First-principles data

BaAgSn2S6 (#15) / r2SCAN+rVV10 / electrons per atom (filled shells, Ag 4d): 9.6 / band centre from the Fermi level (filled shells, Ag 4d): -4.04 eV / electrons per atom (filled shells, Ba 5p): 6.0 / band centre from the Fermi level (filled shells, Ba 5p): -12.65 eV / electrons per atom (filled shells, Sn 5s): 1.2 / band centre from the Fermi level (filled shells, Sn 5s): -8.58 eV
MnCo4Sn6 (#8) / DFT (r2SCAN) / electrons per atom (filled shells, Mn 3d): 5.4 / band centre from the Fermi level (filled shells, Mn 3d): -3.79 eV / electrons per atom (filled shells, Co 3d): 8.1 / band centre from the Fermi level (filled shells, Co 3d): -1.89 eV / electrons per atom (filled shells, Sn 5s): 1.5 / band centre from the Fermi level (filled shells, Sn 5s): -7.88 eV
TlGaCl4 (P21/m) / r2SCAN+rVV10 / electrons per atom (filled shells, Cl 3p): 5.4 / band centre from the valence band top (filled shells, Cl 3p): -1.73 eV
Y4Al5Si2 (#10) / DFT (r2SCAN) / electrons per atom (filled shells, Y 4d): 2.2 / band centre from the Fermi level (filled shells, Y 4d): -1.89 eV / electrons per atom (filled shells, Al 3p): 2.2 / band centre from the Fermi level (filled shells, Al 3p): -2.54 eV / electrons per atom (filled shells, Si 3p): 3.0 / band centre from the Fermi level (filled shells, Si 3p): -3.40 eV
BaYb2I6 (P-31m) / r2SCAN+rVV10 / electrons per atom (filled shells, Ba 5p): 6.0 / band centre from the valence band top (filled shells, Ba 5p): -15.45 eV / electrons per atom (filled shells, Yb 5d): 1.5 / electrons per atom (filled shells, Yb 4f): 14 / band centre from the valence band top (filled shells, Yb 4f): -0.06 eV / electrons per atom (filled shells, I 5p): 5.4
Pd4AgSn (#12) / DFT (r2SCAN) / electrons per atom (filled shells, Pd 4d): 9.4 / band centre from the Fermi level (filled shells, Pd 4d): -2.55 eV / electrons per atom (filled shells, Ag 4d): 9.8 / band centre from the Fermi level (filled shells, Ag 4d): -4.70 eV / electrons per atom (filled shells, Sn 5s): 1.4 / band centre from the Fermi level (filled shells, Sn 5s): -8.14 eV
LaCuIn5 (#123) / DFT (r2SCAN) / electrons per atom (filled shells, La 5d): 2.5 / band centre from the Fermi level (filled shells, La 5d): -2.47 eV / electrons per atom (filled shells, La 4f): 0.2 / band centre from the Fermi level (filled shells, La 4f): -1.13 eV / electrons per atom (filled shells, Cu 3d): 9.7 / band centre from the Fermi level (filled shells, Cu 3d): -3.46 eV
In2S3 (#148) / DFT (r2SCAN) / electrons per atom (filled shells, In 5s): 0.9 / band centre from the valence band top (filled shells, In 5s): -5.65 eV / electrons per atom (filled shells, In 5p): 1.5 / electrons per atom (filled shells, S 3p): 4.7 / band centre from the valence band top (filled shells, S 3p): -1.91 eV
HfCo4Sn (#216) / DFT (r2SCAN) / electrons per atom (filled shells, Sn 5p): 3.2 / band centre from the Fermi level (filled shells, Sn 5p): -4.30 eV
Ag5Zn4Ga2 (#12) / DFT (r2SCAN) / electrons per atom (filled shells, Ga 4p): 3.0 / band centre from the Fermi level (filled shells, Ga 4p): -3.83 eV
Ag3SiF8 (#21) / DFT (r2SCAN) / electrons per atom (filled shells, Ag 4d): 9.7 / band centre from the Fermi level (filled shells, Ag 4d): -1.85 eV / electrons per atom (filled shells, Si 3p): 0.6 / band centre from the Fermi level (filled shells, Si 3p): -6.77 eV / electrons per atom (filled shells, F 2p): 5.6 / band centre from the Fermi level (filled shells, F 2p): -4.56 eV
GaBr2 (#52) / r2SCAN+rVV10 / electrons per atom (filled shells, Ga 4s): 1.5 / band centre from the valence band top (filled shells, Ga 4s): -3.77 eV / electrons per atom (filled shells, Ga 4p): 1.2 / electrons per atom (filled shells, Br 4p): 5.3 / band centre from the valence band top (filled shells, Br 4p): -1.91 eV
RbKZn2Cl6 (#15) / r2SCAN+rVV10 / electrons per atom (filled shells, Rb 4p): 6.0 / band centre from the valence band top (filled shells, Rb 4p): -8.48 eV / electrons per atom (filled shells, K 3p): 6.0 / band centre from the valence band top (filled shells, K 3p): -11.35 eV / electrons per atom (filled shells, Zn 3d): 10 / band centre from the valence band top (filled shells, Zn 3d): -4.77 eV
AlTa3N4 (Pm-3m) / DFT (r2SCAN) / electrons per atom (filled shells, Al 3p): 0.8 / band centre from the Fermi level (filled shells, Al 3p): -8.08 eV / electrons per atom (filled shells, Ta 5d): 3.4 / band centre from the Fermi level (filled shells, Ta 5d): -4.84 eV / electrons per atom (filled shells, N 2p): 4.2 / band centre from the Fermi level (filled shells, N 2p): -6.97 eV
C13H10N4S (#15) / r2SCAN+rVV10 / electrons per atom (filled shells, S 3p): 4.5 / band centre from the valence band top (filled shells, S 3p): -1.10 eV
Rb4Pa3UO12 (Im-3m) / DFT (r2SCAN) / electrons per atom (filled shells, Rb 4p): 5.9 / band centre from the valence band top (filled shells, Rb 4p): -10.66 eV / electrons per atom (filled shells, Pa 6d): 1.7 / band centre from the valence band top (filled shells, Pa 6d): -4.40 eV / electrons per atom (filled shells, Pa 5f): 1.5 / band centre from the valence band top (filled shells, Pa 5f): -3.27 eV